## InAl6P7 in No. 44
DFT (r2SCAN) results
remark: doubtful
effective mass of electrons: 0.34 mₑ

## WAlO4 in No. 65, ε_biax = -2% in the (001) plane
DFT (r2SCAN) results
electronic density of states near the Fermi level (within about 0.2 eV): 0.146 states/eV per atom
strain energy per atom: 13.48 meV per atom
mean in-plane stress σ∥ (positive = tensile): -11.13 GPa

## Y2LuCrO in No. 123, 15 GPa
hybrid DFT (HSE06) results
total magnetic moment per atom: 0.74 μB/atom

## SnGe4Si in No. 44, 4.5 GPa
DFT (r2SCAN) results
remark: without LO-TO splitting
highest-frequency Γ mode without LO–TO splitting: 399 cm-1

## Ga7PSb6 in No. 119
DFT (LDA) results
remark: doubtful: the gap is so narrow that the bands may be crossed or inverted
calculated E_gap: 0.11 eV

## Ge2ZrTiO8 in No. 44
hybrid DFT (HSE06) results
mean atomic volume: 10.4 Å3/atom

## BaMgBiF in No. 129
DFT (r2SCAN) results
remark: without LO-TO splitting
highest-frequency Γ mode without LO–TO splitting: 272 cm-1

## Mo2Cr3Fe in R-3m
DFT (PBEsol) results
C33: 449.7 GPa
C44: 73.52 GPa
νH: 0.353
longitudinal sound speed in the polycrystalline material: 6.740 km/s
transverse acoustic velocity vT in polycrystalline form: 3.210 km/s
Debye temperature from elastic constants: 464.4 K